formula; space group; functional; remark; ΔHf [eV per atom]
Co4MnPb2Ti; P4/nmm; AM05; doubtful: it includes the strain energy of another functional's geometry; 0.10
As7Lu2SbSc6; Imm2; PBEsol; -; -1.34
Ga2S3SeTl2; R3m; HSE06+D3(BJ); doubtful: it includes the strain energy of another functional's geometry; -0.45
CrPt5; P4/mmm; PET-OMat-S (machine-learned potential); -; -0.13